According to r²SCAN+rVV10 with HSE06 band edges, C on the As site (CAs) in K3BAs2 (space group C2/c) (remark: further charges may be stable) has a PL FWHM (300 K, electron capture, initial charge 0) of 0.36 eV.
According to r²SCAN+rVV10 with HSE06 band edges, N on the S site (NS) in GeSeS (space group P21/c) has a PL FWHM (300 K, electron capture, initial charge 0) of 0.37 eV.
At the r²SCAN with HSE06 band edges level, Li on Ca's site in CaTiSiO5 (space group C2/c) shows a PL FWHM (300 K, electron capture, initial charge 0) of 0.86 eV.
At the DD-RSH-CAM level, H on the O site (HO) in sinoite (Si2ON2) (remark: further charges may be stable) shows a 300 K emission peak width (FWHM) for capture of a VBM hole by the 0 charge state of 0.72 eV.
According to r²SCAN with HSE06 band edges, Ni on the Ta site (NiTa) in Ta2Ni3S8 (space group Pbam) has a PL FWHM (300 K, electron capture, initial charge +1) of 0.34 eV.
At the r²SCAN with HSE06 band edges level, Si on the N site (SiN) in Ba4TiN4 (space group P-1) (site 2i at 0.08 0.64 0.14) (remark: further charges may be stable) shows a 300 K emission peak width (FWHM) for capture of a VBM hole by the -1 charge state of 0.32 eV.
At the r²SCAN with HSE06 band edges level, Pr on Ca's site in Ca2TiSnSi2O10 (space group P-1) (remark: further charges may be stable) shows a 300 K emission peak width (FWHM) for capture of a VBM hole by the 0 charge state of 0.70 eV.
At the r²SCAN with HSE06 band edges level, Sm on the Ca site (SmCa) in Ca3WO6 (space group R-3) (remark: further charges may be stable) shows a 300 K emission peak width (FWHM) for capture of a VBM hole by the 0 charge state of 0.68 eV.
At the r²SCAN with HSE06 band edges level, interstitial Fe (Fe_i) in monoclinic Ga2O3 (remark: further charges may be stable) shows a PL FWHM (300 K, electron capture, initial charge +3) of 0.66 eV.
According to r²SCAN with HSE06 band edges, N on O's site in Na4MgTeO6 (space group C2) (site 4c at 0.2 0.65 0.71) has a 300 K emission peak width (FWHM) for capture of a VBM hole by the -1 charge state of 0.68 eV.
At the r²SCAN with HSE06 band edges level, Mg on the Al site (MgAl) in Sr6ScAl(BO3)6 (space group R-3) (remark: further charges may be stable) shows a PL FWHM (300 K, electron capture, initial charge 0) of 0.80 eV.
At the r²SCAN with HSE06 band edges level, Sn on the Zn site (SnZn) in wurtzite-stannite Cu2ZnSnS4 (remark: further charges may be stable) shows a 300 K emission peak width (FWHM) for capture of a VBM hole by the 0 charge state of 0.29 eV.